DFT results

MS2 run on GeSi5 (Cmc21, #36) finished: calculated largest eigenvalue gap in the neighborhood of the Fermi level = 0.836 eV, calculated E_LUMO − E_HOMO = 0.836 eV
HSE06 hybrid DFT run on ordered Sn0.75Si0.25C (P-43m, #215), neutral V_{C} defect, periodic cell with 32 atoms finished: calculated largest eigenvalue gap in the neighborhood of the Fermi level = 1.259 eV, calculated E_LUMO − E_HOMO = 0.000 eV
DFT (PBEsol) run on ordered Ge0.1875Si0.8125 (P1, #1), Al_{Si} defect (site 4 of 13), sublattice concentration 1/26 finished: calculated largest eigenvalue gap in the neighborhood of the Fermi level = 0.207 eV, calculated E_LUMO − E_HOMO = 0.000 eV
DFT-LDA run on Mo2SSe2Te (P3m1), neutral Te-on-Se antisite (site 1 of 2), 24-atom cell finished: calculated largest eigenvalue gap in the neighborhood of the Fermi level = 0.431 eV, calculated E_LUMO − E_HOMO = 0.431 eV
HSE06@PBE run on Li2SnWO6 (R3, #146), neutral V_{W} defect, periodic cell with 40 atoms (remark: doubtful) finished: calculated largest eigenvalue gap in the neighborhood of the Fermi level = 1.636 eV
HSE06 hybrid DFT run on wurtzite MgSe (P63mc), neutral Cu interstitial, 36-atom cell finished: calculated largest eigenvalue gap in the neighborhood of the Fermi level = 2.581 eV, calculated E_LUMO − E_HOMO = 0.334 eV, largest atomic spin magnetic moment = 0.132 μ_B; vs experiment: undoped MgSe (zinc blende, F-43m): band gap 4.05 eV (300 K)
DFT (PBEsol) run on GaS, Bi_{S} defect in a sheet, sublattice concentration 1/18 finished: calculated largest eigenvalue gap in the neighborhood of the Fermi level = 1.743 eV, calculated E_LUMO − E_HOMO = 0.000 eV
r2SCAN meta-GGA run on Na4TiP2O9 (Cmme) finished: calculated largest eigenvalue gap in the neighborhood of the Fermi level = 3.288 eV, calculated E_LUMO − E_HOMO = 3.288 eV
rSCAN run on Ga2AlAs3 (Pm, #6), Te_{As} defect (site 5 of 6), sublattice concentration 1/12 finished: calculated largest eigenvalue gap in the neighborhood of the Fermi level = 1.140 eV, calculated E_LUMO − E_HOMO = 0.000 eV
PBE+D3(BJ) run on Tl3Al3Se5Te (Cm, #8) finished: calculated largest eigenvalue gap in the neighborhood of the Fermi level = 0.610 eV, calculated E_LUMO − E_HOMO = 0.610 eV
HSEsol run on ZrGeO4 (I-4m2, #119), Nb_{Zr} defect, sublattice concentration 1/5 finished: calculated largest eigenvalue gap in the neighborhood of the Fermi level = 3.850 eV, calculated E_LUMO − E_HOMO = 0.849 eV, total magnetization of the cell = 0.987 μ_B, largest atomic spin magnetic moment = 0.768 μ_B
DFT (PBEsol) run on Tl3VS4 (I-43m, #217), N_{S} defect, sublattice concentration 1/16 finished: calculated largest eigenvalue gap in the neighborhood of the Fermi level = 1.542 eV, calculated E_LUMO − E_HOMO = 0.000 eV; vs experiment: undoped Tl3VS4 (I-43m): band gap 1.8 eV
r²SCAN+rVV10 run on ordered SnS1.5Se0.5 (Imm2, #44) finished: calculated largest eigenvalue gap in the neighborhood of the Fermi level = 1.015 eV, calculated E_LUMO − E_HOMO = 1.015 eV
PBE0 run on HfC (P63mc) finished: calculated largest eigenvalue gap in the neighborhood of the Fermi level = 2.169 eV, calculated E_LUMO − E_HOMO = 2.169 eV
HSE06@PBE run on Cd5HgS3Te3 (Pm), neutral Te vacancy (site 2 of 3), 24-atom cell finished: calculated largest eigenvalue gap in the neighborhood of the Fermi level = 0.884 eV, calculated E_LUMO − E_HOMO = 0.884 eV
HSE06@PBE run on YAlO3 (R32, #155), neutral V_{O} defect (next to 2 Al and 2 Y), periodic cell with 40 atoms finished: calculated largest eigenvalue gap in the neighborhood of the Fermi level = 3.630 eV, calculated E_LUMO − E_HOMO = 2.096 eV
HSEsol run on TiSiC2 (P3m1, #156), P_{C} defect (site 4 of 6), sublattice concentration 1/18 finished: calculated largest eigenvalue gap in the neighborhood of the Fermi level = 1.001 eV, calculated E_LUMO − E_HOMO = 0.000 eV
r²SCAN+rVV10 run on Cu2SO4 (Fddd, #70) finished: calculated largest eigenvalue gap in the neighborhood of the Fermi level = 1.572 eV, calculated E_LUMO − E_HOMO = 1.572 eV
PBE0 run on Sc3Zn2InO8 (Cm) finished: calculated largest eigenvalue gap in the neighborhood of the Fermi level = 4.770 eV, calculated E_LUMO − E_HOMO = 4.770 eV
PBE0@PBE run on ordered ZnSe0.25S0.75 (P-43m, #215), neutral Se_{S} defect, periodic cell with 32 atoms finished: calculated largest eigenvalue gap in the neighborhood of the Fermi level = 3.662 eV, calculated E_LUMO − E_HOMO = 3.662 eV
HSE06@PBE run on ordered Ba0.5Sr0.5FCl (Imma, #74) finished: calculated largest eigenvalue gap in the neighborhood of the Fermi level = 7.105 eV, calculated E_LUMO − E_HOMO = 7.105 eV
DFT (PBEsol) run on ordered Ba0.5Sr0.5TiO3 (Pmm2, #25), Hf_{Ti} defect (site 1 of 2), sublattice concentration 1/8 finished: calculated largest eigenvalue gap in the neighborhood of the Fermi level = 2.137 eV, calculated E_LUMO − E_HOMO = 2.137 eV; vs experiment: Ba0.5Sr0.5TiO3 (alloy, Pm-3m): optical gap 3.2 eV (film, spin-coated at 8000 rpm on Si(100), annealed 850 C, reflectance Tauc plot)
r²SCAN+D3(BJ)-ATM run on ordered Cd0.25Hg0.25Zn0.5Se0.5Te0.5 (Pm, #6) finished: calculated largest eigenvalue gap in the neighborhood of the Fermi level = 0.582 eV, calculated E_LUMO − E_HOMO = 0.582 eV
DFT (PBE) run on ordered CdS0.75Se0.25 (R3m, #160), P_{S} defect (site 3 of 3), sublattice concentration 1/12 (remark: doubtful: the moment doesn't fit the electron count, so bands are partly filled on this k-mesh) finished: calculated largest eigenvalue gap in the neighborhood of the Fermi level = 0.600 eV, calculated E_LUMO − E_HOMO = 0.000 eV